DFT results

LiNbO3-type TiZnO$_{3}$ in R3c was studied in PBEsol+U (remark: doubtful: it includes the strain energy of another functional's geometry), where its energy per atom referenced to the R$\bar{3}$-ordered phase with 25% unlike pairs equals 16.77 meV/atom. SnCdO$_{3}$ in R$\bar{3}$ (ordered R$\bar{3}$ structure with 62% unlike-atom pairs) was studied in hybrid DFT (HSE06) (remark: doubtful: it includes the strain energy of another functional's geometry), where its energy per atom referenced to the R$\bar{3}$-ordered phase with 25% unlike pairs equals 147.2 meV/atom. MgGeO$_{3}$ in R$\bar{3}$ (ordered R$\bar{3}$ structure with 62% unlike-atom pairs) was studied in rigid-ion Morse (force field), where its energy per atom referenced to the R$\bar{3}$-ordered phase with 25% unlike pairs equals 157.2 meV/atom.